r2SCAN predicts that an O atom (bonded to 3 In and 1 Zn; 3.04 Å from the defect) at an O vacancy holding one H (charge +1; as H on metal; the missing O was bonded to 2 In, 1 Ga and 1 Zn; nearest metals Ga at 1.7 Å, In at 2.2 Å, In at 2.5 Å, Zn at 2.5 Å and Ga at 3.2 Å) in amorphous oxide with a metal composition of In:Ga:Zn = 2:1:3 (remark: not checked against measurements; a learned potential made the glass; without the cell's charged background, about 0.2 eV higher per unit of positive charge; with the core hole its sign may differ) has an O 1s BE shift (initial state only) vs. mean O BE of the defect-free film of 0.47 eV and an O 1s binding energy shift without final-state effects, relative to the same atom in the absence of the defect of 0.10 eV.